DFT results

PtPdNi2Si2 in P4mm, +1.6% uniaxial strain along [001] by GGA-PBEsol -> volume 12.5 Å³/atom
Na₂SrSbF in P4/mmm, no. 123 by PET-MAD-S 1.6 (machine-learned potential) -> lowest optical phonon at the zone centre (negative if imaginary) 83.21 cm⁻¹
Ir₃In₂Al in P4/mmm, no. 123, (001)-plane biaxial strain: +2.4% by HSE (remark: without LO-TO splitting) -> highest zone-center phonon 359 cm-1
B2 AuZn by r²SCAN -> density 13.96 g/cm³, mean distance to the nearest neighbour 2.727 Å, lattice constant a 3.149 Å, mean distance from the Zn site to its 8 nearest neighbours 2.727 Å [expt.: a = 3.152 Å (CsCl type (B2))]
Ga₂B₂N₃As in Cm, no. 8 by HSE -> volume 10.5 Å³/atom
Mg₇S₃SeTe₃ in R3m, no. 160 by r²SCAN -> formation energy -1.32 eV/atom
In₂Al₂As₃Bi in Amm2, no. 38 by PET-OMAD-S (machine-learned potential) -> volume 27.5 Å³/atom
Hf₂NbIrO₈ in Cmm2, no. 35 by DSH -> calculated band gap 2.61 eV